Computed values

Compound & Symmetry & Case & Functional & Remark & Result \\
\hline
rhombohedral IrIn$_6$O$_{12}$ & R$\bar{3}$ & - & DFT (r2SCAN) & - & theoretical VBM–CBM gap 0.85 eV \\
orthorhombic Cr$_2$CaO$_4$ & Pnma & neutral O monovacancy (V$_{\mathrm{O}}$) & r2SCAN+U & - & change in total supercell magnetisation on introducing a vacancy 0.00 μB \\
NaPaO3 & R-3 & - & DFT (r2SCAN) & - & V/N 15.7 Å^3/atom \\
Ba12Lu23AgO48 & Pm & - & hybrid DFT (HSE06) & - & theoretical SOC-corrected band gap 1.55 eV \\
β-MoB & Cmcm & (111) surface, slab: large & DFT (r2SCAN) & - & r²SCAN ΔE$_{ads}$(F) -0.76 eV \\
hexagonal ZnNiLa & P$\bar{6}$2m & - & DFT (PBEsol) & - & theoretical VBM–CBM gap 0.00 eV \\
As2K2Ti & Ibam & - & r2SCAN+rVV10 & - & theoretical density 2.98 g/cm3; formation energy ΔE$_{cp}$ relative to the most competing phases -31 meV/atom; E$_{coh}$ per atom 3.38 eV per atom \\
orthorhombic Ta$_5$Mn$_2$S$_{10}$ (001) & C222$_1$ & - & r2SCAN+rVV10 & - & surface formation energy 0.86 J m-2 \\
Ti2TaAu3C2 & R-3m & - & DFT (r2SCAN) & - & magnetic moment per atom 0.00 μB/atom \\
monoclinic Ba$_2$Si$_3$O$_8$ & P2$_1$/c & - & r2SCAN+U ΔSCF, scaled to measurement & - & estimated energy of the first Ce³⁺ 4f–5d absorption band 3.98 eV \\
monoclinic Co$_{20}$CsAs$_6$ & Cm & - & DFT (r2SCAN) & the magnetic order is undecided & highest magnetic moment on any atom 1.95 μB; saturation magnetic polarisation J$_s$ 0.22 T; abs((N_↑ − N_↓)/(N_↑ + N_↓)) at E$_F$ 3 %; E(lowest non-FM order) − E(FM) -7 meV per magnetic atom \\
triclinic V$_3$MgO$_6$ (2$\bar{1}$1) & P1 & - & r2SCAN+U & - & H adsorption energy at an anion site -0.74 eV \\
tetragonal BeZn$_4$S$_5$ (118) & I$\bar{4}$m2 & - & DFT (r2SCAN) & - & surface formation energy 0.70 J m-2 \\
Li2H3IO6 & P63 & - & hybrid DFT (HSE06) & - & theoretical lowest direct bandgap 4.84 eV \\
tetragonal Al$_2$CaSe$_4$ & I$\bar{4}$ & - & hybrid DFT (HSE06) & - & theoretical lowest direct bandgap 4.04 eV; theoretical SOC-corrected band gap 3.95 eV \\
orthorhombic ordered In$_{0.5}$Al$_{0.5}$Cl$_2$ (011) & Pnma & - & DFT (r2SCAN) & - & surface formation energy 0.08 J m-2 \\
orthorhombic Be$_4$MgSe$_2$S$_3$ & Imm2 & - & HSE06 with spin-orbit coupling where it matters, at 300 K & - & valence-band DOS effective mass m$_d$* from HSE06 1.16 m₀ \\
10H-SiC (11$\bar{2}$0) & P3m1 & - & band alignment (HSE06, as a correction to r2SCAN+rVV10) & - & HSE06 driving force for photocatalytic H₂ evolution at pH 7 1.00 eV; VBM offset below the O₂/H₂O redox level at pH 7 (HSE06) 1.03 eV; HSE06 limiting driving force for water splitting at pH 7 on the most stable surface 1.00 eV \\
monoclinic SnPdCa$_3$O$_6$ & C2/c & - & r2SCAN+rVV10 & - & ΔH$_f$ -2.41 eV per atom \\
orthorhombic Ga$_2$Ba$_2$Se$_5$ & Pbca & - & r2SCAN+rVV10 & - & magnetic moment per atom 0.00 μB/atom \\
rhombohedral SnCa$_2$GeTe$_4$ & R3m & - & r2SCAN+rVV10 & - & ΔH$_f$ -1.00 eV per atom \\
tetragonal PdMn$_4$ & I4/m & - & DFT (r2SCAN) & - & ΔH$_f$ -0.21 eV per atom \\
monoclinic WYN$_3$ & C2/c & - & hybrid DFT (HSE06) & - & ΔH$_f$ -1.03 eV per atom \\
triclinic Mo$_5$WMg$_2$Se$_8$ & P1 & - & DFT (r2SCAN) & - & magnetic moment per atom 0.00 μB/atom \\
cubic W$_3$Sn$_2$Na$_2$O$_{12}$ (100) & I2$_1$3 & - & DFT (r2SCAN) & - & ionization potential (IP) 6.08 eV \\
tetragonal BeZnTe$_2$ & I$\bar{4}$2d & - & DFT (r2SCAN) & - & magnetic moment per atom 0.00 μB/atom \\
monoclinic SnZrO$_4$ & P2/c & - & DFT (r2SCAN) & - & shear modulus 79 GPa; Young's modulus of elasticity 208 GPa \\
IrCuBe4 & F-43m & - & DFT (r2SCAN) & - & ΔH$_f$ -0.34 eV per atom \\
cotunnite-type CaH$_2$ & Pnma & - & DFT (r2SCAN) & - & magnetic moment per atom 0.00 μB/atom \\
monoclinic Ge$_5$O$_8$ & P2$_1$/c & - & DFT (r2SCAN) & - & relative area of the most exposed facet family in the Wulff construction 83 %; ECS flatness 7.77; elongation of the equilibrium morphology 1.31 \\
Rh2Mo3O12 & R-3 & (01-12) surface, on: cation & DFT (r2SCAN) & - & energy of adsorption of H$_2$O at a metal or metalloid ion site -1.74 eV; energy of adsorption of NH$_3$ at a metal or metalloid ion site -2.38 eV; E$_{ads}$(H$_2$O) − E$_{ads}$(NH$_3$) on a metal or metalloid ion 0.64 eV \\
hexagonal Ba$_3$Ti$_3$O$_{12}$B$_2$ (0001) & P$\bar{6}$2m & - & DFT (r2SCAN) & - & surface formation energy 0.75 J m-2 \\